SiC (Pbam, No. 55) was studied in DFT-HSE06, where its calculated lowest direct bandgap equals 3.74 eV. As measured, SiC (3C, F-43m) has a smallest direct gap of 5.8 eV (X5v-X1c critical point transition, assigned with band calculation, reflectivity). A (001) slab of Ac2Th (I4/mmm, No. 139) was studied in r²SCAN+rVV10, where its work function equals 2.80 eV. Within r²SCAN+rVV10, CaSnTeO6 (Pna21) is found to have a shear modulus μ of 83 GPa and a modulus of elasticity of 210 GPa. Within DFT-r2SCAN, Ba2XeO6 (Fm-3m, No. 225) is found to have a volumetric mass density of 5.79 g/cm³, a signed distance to the hull of all other phases (positive above) of 207 meV/atom and a cohesive energy of 3.54 eV per atom. Within r²SCAN+rVV10, KAlTe2 (I4/mcm, No. 140) is found to have a formation energy of -0.95 eV per atom. Ti4N5 (P-1, No. 2) was studied in DFT-r2SCAN, where its V/N equals 10.3 A^3/atom. Within DFT-r2SCAN, a neutral missing Al atom in Mg3Al14O24 (Cm, No. 8) (remark: unsure) is found to have a vacancy-induced change in total magnetic moment of 0.00 Bohr magnetons. Within DFT-HSE06, KVN2 (C2/c, No. 15) is found to have a calculated lowest direct bandgap of 1.99 eV. Within DFT-HSE06, Na3SbO3 (I-43m, No. 217) is found to have a calculated energy gap of 4.09 eV. Within DFT-r2SCAN, the (001) surface of Ag2Te2S (C2/m) is found to have an O adsorption energy (r2SCAN) of 1.84 eV, an energy of adsorption of OH (r²SCAN meta-GGA) of 0.80 eV and a r2SCAN adsorption energy of O relative to that of OH of 1.04 eV. Within DFT-r2SCAN, ScNiSi (Pnma, No. 62) is found to have a volumetric mass density of 4.95 g/cm³, a signed distance to the hull of all other phases (positive above) of -45 meV/atom, a cohesive energy of 5.36 eV per atom and a DOS(EF) of 0.43 per eV per atom. Within r²SCAN+rVV10, RaTe (P6_3/mmc, No. 194) is found to have a formation energy of -1.92 eV per atom.